| formula | space group | case | functional | remark | theoretical HOMO-LUMO gap [eV] |
|---|---|---|---|---|---|
| PbSb4Te7 | P-3m1, No. 164 | Sn on the Sb site (site 1 of 2), 25% Sn substitution | rVV10 | - | 0.000 |
| cubic antiperovskite Ba3NBi | - | C on the N site, 25% C substitution | PBEsol | doubtful: the moment doesn't fit the electron count, so bands are partly filled on this k-mesh | 0.000 |
| SnGe3Si8 | P1, No. 1 | B on the Si site (site 2 of 8), 1-in-16 replacement | r²SCAN | - | 0.000 |
| AlB5N6 | R3, No. 146 | O on the N site (site 2 of 4), 1-in-24 replacement | GFN1-xTB (tight binding) | - | 0.000 |